Calculated properties

| Crystal | System | Functional | Remark | Rh 3d5/2 binding energy (referenced to the Fermi level, calibrated to one measured line) [eV] | ΔBE(Rh 3d5/2) vs. the substrate peak [eV] | Rh 3d5/2 BE shift from the substrate line (initial-state part only) [eV] | Final-state relaxation term in BE(Rh 3d5/2) − BE(substrate Rh 3d5/2) [eV] |
|---|---|---|---|---|---|---|---|
| bare Rh(111) | surface Rh atom (bonded to 9 Rh, and to F of the adsorbate; level with the adsorbate-free surface's top heavy atom; one of 6 alike) beside reacted XeF2 (split into Xe (on Rh) and 2 × F (on Rh)), coverage 1.01 per nm² | r2SCAN ΔSCF on r2SCAN+rVV10 geometries | its lab check passed, but had no case like this; other products may be lower | 306.83 | -0.39 | -0.40 | 0.01 |